Computed values

HfZrSi<sub>2</sub>(100) [Pmn2<sub>1</sub>, #31], 5.6 Å film
functional: DFT (PBEsol)
remark: doubtful
density of states within about 0.2 eV of the Fermi level: 0.384 states/eV per atom